First-principles data

Within r2SCAN+rVV10, a supported Nb_3 cluster on NH2- and NH-covered β-Si3N4(10-10) (4.5 and 4.5 per nm², respectively) (minimum-energy configuration found, non-reacted with the surface) (remark: this method missed its lab check; rests on an intact structure that is metastable against reacting with the surface; the flat form isn't level) is found to have a binding energy per atom relative to isolated adatoms (positive = bound) of 1.84 eV, an E_form per atom (vs. bulk metal) of 3.18 eV and an average binding energy per atom of the supported cluster, free-atom reference (positive = bound) of 3.58 eV.

Fe cluster with 3 atoms on Pt(111) (minimum-energy configuration found, non-reacted with the surface) was studied in r2SCAN+rVV10 (remark: this method missed its lab check; includes a change of the slab's own moment; the program warned about an electronic state), where its binding energy per atom relative to isolated adatoms (positive = bound) equals -0.03 eV, its energy cost of splitting off one atom as an isolated adatom equals 0.03 eV, its E_form per atom (vs. bulk metal) equals 0.24 eV and its average binding energy per atom of the supported cluster, free-atom reference (positive = bound) equals 4.65 eV.

Cu_3 cluster on TiN(111) with F at 100% of the next-layer N sites (minimum-energy configuration found, non-reacted with the surface) was studied in RPBE (remark: the same calculation in r2SCAN+rVV10 missed its lab check; the intact adatom is only metastable; a cluster changed between flat and heaped in this method; an idealized termination), where its binding energy per atom relative to isolated adatoms (positive = bound) equals 1.20 eV and its energy cost of splitting off one atom as an isolated adatom equals 1.53 eV.

a 2-atom Co cluster on bare AlN(10-10) (lowest form found, unreacted with the surface) was studied in rev-vdW-DF2 (remark: the same calculation in r2SCAN+rVV10 missed its lab check), where its binding energy per atom relative to isolated adatoms (positive = bound) equals 0.44 eV, its energy cost of splitting off one atom as an isolated adatom equals 0.88 eV, its E_form per atom (vs. bulk metal) equals 1.92 eV and its average binding energy per atom of the supported cluster, free-atom reference (positive = bound) equals 3.25 eV.

Sb cluster with 2 atoms on Rh(111) (minimum-energy configuration found, non-reacted with the surface) was studied in PBEsol (remark: the same calculation in r2SCAN+rVV10 missed its lab check), where its binding energy per atom relative to isolated adatoms (positive = bound) equals 0.01 eV, its energy cost of splitting off one atom as an isolated adatom equals 0.02 eV and its average binding energy per atom of the supported cluster, free-atom reference (positive = bound) equals 5.01 eV.

Within rev-vdW-DF2, a 4-atom Bi cluster on monolayer MoSe2 (lowest form found, unreacted with the surface) (remark: the same calculation in r2SCAN+rVV10 missed its lab check) is found to have a binding energy per atom relative to isolated adatoms (positive = bound) of 2.01 eV, an energy cost of splitting off one atom as an isolated adatom of 3.25 eV, an average binding energy per atom of the supported cluster, free-atom reference (positive = bound) of 2.41 eV and a dissociation energy into adsorbed 2-atom and 2-atom clusters of 2.89 eV.

Sn2 cluster adsorbed on Si(111) with 1 ML H (H to top Si atom ratio of 1:1) (minimum-energy configuration found, non-reacted with the surface) was studied in PBEsol (remark: the same calculation in r2SCAN+rVV10 missed its lab check; the intact adatom is only metastable; rests on an intact structure that is metastable against reacting with the surface), where its binding energy per atom relative to isolated adatoms (positive = bound) equals 0.80 eV and its energy cost of splitting off one atom as an isolated adatom equals 1.61 eV.

Re_4 on hydroxylated α-Al2O3(0001) (15.3 bridging OH nm⁻²) (minimum-energy configuration found, non-reacted with the surface) was studied in r2SCAN+rVV10 (remark: this method missed its lab check), where its binding energy per atom relative to isolated adatoms (positive = bound) equals 2.92 eV, its E_form per atom (vs. bulk metal) equals 4.25 eV, its average binding energy per atom of the supported cluster, free-atom reference (positive = bound) equals 3.71 eV and its dissociation energy into adsorbed 2-atom and 2-atom clusters equals 5.10 eV.

Within PBEsol, Zn cluster with 5 atoms on Mo(110) (minimum-energy configuration found, non-reacted with the surface) (remark: the same calculation in r2SCAN+rVV10 missed its lab check) is found to have a binding energy per atom relative to isolated adatoms (positive = bound) of 0.22 eV, an energy cost of splitting off one atom as an isolated adatom of 0.36 eV, an E_form per atom (vs. bulk metal) of -0.46 eV, an average binding energy per atom of the supported cluster, free-atom reference (positive = bound) of 2.05 eV and a dissociation energy into adsorbed 3-atom and 2-atom clusters of 0.44 eV.

Within r2SCAN+rVV10, Au_2 cluster on the hydroxylated (-111) surface of monoclinic HfO2 with 2.3 nm⁻² terminal OH and 2.3 nm⁻² bridging OH (minimum-energy configuration found, non-reacted with the surface) (remark: this method missed its lab check) is found to have a binding energy per atom relative to isolated adatoms (positive = bound) of 1.25 eV, an energy cost of splitting off one atom as an isolated adatom of 2.50 eV, an E_form per atom (vs. bulk metal) of 1.29 eV and an average binding energy per atom of the supported cluster, free-atom reference (positive = bound) of 2.53 eV.

Within HSE06+D3(BJ)//r2SCAN+rVV10, a 2-atom Co cluster on α-cristobalite SiO2(101) with 4.9 Cl per nm² (lowest form found, unreacted with the surface) (remark: the same calculation in r2SCAN+rVV10 missed its lab check; an atom lies within the surface; includes the cost of raising sunken adatoms to the surface; rests on an intact structure that is metastable against reacting with the surface; the flat form may be barely stable, or a saddle) is found to have a binding energy per atom relative to isolated adatoms (positive = bound) of 0.91 eV and an energy cost of splitting off one atom as an isolated adatom of 1.82 eV.

Within rev-vdW-DF2, a cluster of 6 Mo atoms on a single layer of 1T-SnS2 (minimum-energy configuration found, non-reacted with the surface) (remark: the same calculation in r2SCAN+rVV10 missed its lab check; rests on an intact structure that is metastable against reacting with the surface; the program warned about an electronic state; a cluster reacted with the surface in this method; the flat form isn't level) is found to have a binding energy per atom relative to isolated adatoms (positive = bound) of -0.58 eV.